PET-MAD-S 1.6 (machine-learned potential) predicts that Y₂ZnIn [P4/mmm] (remark: without LO-TO splitting) has a maximum zone-center phonon frequency (no LO-TO splitting) of 152 1/cm.
HSE06+D3 predicts that Ga₇AlS₈ [P3m1] (+2% biaxial strain in the (0001) plane, other dimensions held) has a computed direct band gap of 2.381 eV, a hole effective mass mh* harmonically averaged over directions of 0.744 mₑ, a strain energy Es of 7.184 meV per atom and an average in-plane normal stress (+ tensile, − compressive) of 2.713 GPa.
HSE06 gives K₄Cu₂AsSb [Amm2] (-2% uniaxial strain along [100]) a lattice parameter a of 6.050 Å, a b of 10.36 Å, a lattice constant c of 7.830 Å, a crystallographic density Dx of 3.249 g cm⁻³, a ⟨dNN⟩ of 2.908 Å and a shortest Sb–neighbor distance in the first coordination shell of 2.528 Å.
HSE06 gives Li₂SnTe₃ [Cc] a formation energy from the elements of -0.68 eV atom⁻¹.
HSE06+D3 predicts that C₄H₁₂Si [Pnma] (at 6 GPa) has a volume of 6.8 Å³ per atom.
LDA gives YO₂ [C2/m] a computed VBM–CBM gap of 3.59 eV.
HSE06 predicts that BeP₂ [P2₁/c] (at 5 GPa) has a volume of 15.3 Å³ per atom.
PBEsol gives Ir7Ge3Si [P-6m2] (remark: doubtful: it relaxed to a cell whose proportions differ from the given one's by over 8%) a lowest zone-centre optic mode frequency (negative when imaginary) of -95.90 1/cm.
PBEsol gives CaCu₂Se₄ [I4₁/a] (at 1 GPa) a volume of 21.7 Å³ per atom.
PBEsol gives Sc₃HfCo₄ [Pmmm] (spins ferromagnetic) a volume of 14.7 Å³ per atom.
HSE06 gives Zr3Ir2RhGa3 [P-62m] a mean density of states in a window of roughly ±0.2 eV centred on EF of 0.411 states/eV per atom.
PBEsol+D3 gives In₂Ga₂GeO₈ [C2/m] (remark: doubtful: it includes the strain energy of another functional's geometry) a formation energy from the elements of -1.85 eV atom⁻¹.